Calculated properties

Crystal; System; Method; Result
the reaction H2O* + I* → HI* + OH* on Mo(321) precovered with 6.3 I per nm²; 1.11 nm² cell; rev-vdW-DF2; "d(O–H) at the transition state for the bond being cleaved 1.78 angstrom; transition-state H–I distance for the bond being formed 1.72 angstrom; rigid-slab imaginary frequency at the first-order saddle point, given as a positive number 158 1/cm; q_ads(TS), net Bader charge -0.56 e; ΔE_ZPE‡ for the forward reaction -0.14 eV"
the reaction Hacac* → acac* + H* on Al/Cu-terminated θ-CuAl2(101); Hacac: acetylacetone (enol), acac: acetylacetonate; rev-vdW-DF2; "d(O–H) at the transition state for the bond being cleaved 1.21 angstrom; rigid-slab imaginary frequency at the first-order saddle point, given as a positive number 1117 1/cm; q_ads(TS), net Bader charge -0.81 e; ΔE_ZPE‡ for the forward reaction -0.16 eV"
decomposition of HCOOH* to HCOO* + H* over Ru(0001) in the presence of coadsorbed cyclopentadienyl (Cp) at 1.9 nm⁻²; 1.59 nm² cell; rev-vdW-DF2; "d(O–H) at the transition state for the bond being cleaved 1.32 angstrom; rigid-slab imaginary frequency at the first-order saddle point, given as a positive number 1046 1/cm; q_ads(TS), net Bader charge -0.41 e; ΔE_ZPE‡ for the forward reaction -0.16 eV"
surface reaction Me-amd(ads) + CH3OH(ads) → HMe-amd(ads) + CH3O(ads) on Co(0001); HMe-amd: N,N'-dimethylacetamidine, Me-amd: N,N'-dimethylacetamidinate; rev-vdW-DF2; "d(O–H) at the transition state for the bond being cleaved 1.16 angstrom; transition-state N–H distance for the bond being formed 1.32 angstrom; rigid-slab imaginary frequency at the first-order saddle point, given as a positive number 457 1/cm; q_ads(TS), net Bader charge -0.58 e; ΔE_ZPE‡ for the forward reaction -0.10 eV"
dissociation of adsorbed H2O2 into adsorbed OOH and H on Cl-precovered Rh(111) (6.0 Cl atoms per nm²); 1.01 nm² cell; rev-vdW-DF2; "d(O–H) at the transition state for the bond being cleaved 1.51 angstrom; rigid-slab imaginary frequency at the first-order saddle point, given as a positive number 509 1/cm; q_ads(TS), net Bader charge -0.21 e; ΔE_ZPE‡ for the forward reaction -0.19 eV"